First-principles data

Experimentally, PbNb2O6 (phase not stated) has a density of 6.6 g/cm³ (298 K). Within HSE, monoclinic lead metaniobate in C2/m is found to have a density of 6.080 g/cc, an average nearest-neighbor distance of 1.934 Å, a lattice constant a of 10.01 Å, a length of lattice vector b of 3.850 Å, a lattice constant c of 7.591 Å and a β (conventional cell) of 114.0 degrees.